DFT results

Calculations on the reaction Ru(CH3NC(CH3)NCH2)(Me-amd)(CO)2* → Ru(Me-amd)(CO)2* + CH3NC(CH3)NCH2* on Ru(0001) (Me-amd: N,N'-dimethylacetamidinate) with rev-vdW-DF2 (remark: this method missed its lab check; the barrier may be far too high, as the path may not begin at the reactant's lowest pose; no saddle, as the path falls straight to the products) yield a top of the proposed energy profile, referenced to the adsorbed reactant of 0.32 eV.
With r²SCAN+rVV10//rev-vdW-DF2, we obtain for Mo(CO)6* → Mo(CO)5* + CO* on NH-precovered Mo(110) (4.6 NH/nm²) (in-plane cell area 1.75 nm²) (remark: the same calculation in rev-vdW-DF2 missed its lab check on clean surfaces' barriers; no saddle, as the path falls straight to the products) a top of the proposed energy profile, referenced to the adsorbed reactant of 0.14 eV and an E_a,app along the proposed path (gas-phase reactant as reference) of -4.84 eV.
Calculations on N2H4* dissociation to 2 NH2* on Ir(111) pre-covered with 13.6 F atoms/nm² (in-plane cell area 1.03 nm²) with optB88-vdW//rev-vdW-DF2 (remark: the same calculation in rev-vdW-DF2 missed its lab check on clean surfaces' barriers; no saddle, and the path may rise further) yield a top of the proposed energy profile, referenced to the adsorbed reactant of 0.81 eV and a proposed-path peak energy vs. separately adsorbed products of 0.60 eV.